DFT results

carbon in Al12Ga24N36 by HSE06 momentum matrix elements and transition energies -> electron capture coefficient (radiative) 0.529 10⁻¹³ cm³/s
arsenic in Al9Ga27N36 by HSE06 momentum matrix elements and transition energies -> electron capture coefficient (radiative) 5.32 10⁻¹³ cm³/s
mercury in Al14Ga19In3N36 by HSE06 momentum matrix elements and transition energies -> electron capture coefficient (radiative) 0.533 10⁻¹³ cm³/s
GaN with the Ba–O pair defect by HSE06 momentum matrix elements and transition energies -> electron capture coefficient (radiative) 1.74 10⁻¹³ cm³/s
mercury in GaN by HSE06 momentum matrix elements and transition energies -> electron capture coefficient (radiative) 0.625 10⁻¹³ cm³/s
carbon in Al22Ga9In5N36 by HSE06 momentum matrix elements and transition energies -> electron capture coefficient (radiative) 0.257 10⁻¹³ cm³/s
Al8Ga28N36 with the Be–P pair defect by HSE06 momentum matrix elements and transition energies -> electron capture coefficient (radiative) 0.809 10⁻¹³ cm³/s
carbon in Al5Ga31N36 by HSE06 momentum matrix elements and transition energies -> electron capture coefficient (radiative) 0.556 10⁻¹³ cm³/s
carbon in Ga32In4N36 by HSE06 momentum matrix elements and transition energies -> electron capture coefficient (radiative) 0.615 10⁻¹³ cm³/s